Q: What does r²SCAN with HSE06 band edges give for Sn vacancy in antiperovskite Ca3SnO (Pm-3m) (in the growth that favours it most) (remark: further charges may be stable)?
A: The E<sub>f</sub>(q = +3, E<sub>F</sub> = E<sub>VBM</sub>) is 1.80 eV, the E<sub>f</sub>(q = +2, E<sub>F</sub> = E<sub>VBM</sub>) is 1.12 eV, the E<sub>f</sub>(q = +1, E<sub>F</sub> = E<sub>VBM</sub>) is 1.48 eV and the E<sub>f</sub>(q = 0, E<sub>F</sub> = E<sub>VBM</sub>) is 1.84 eV.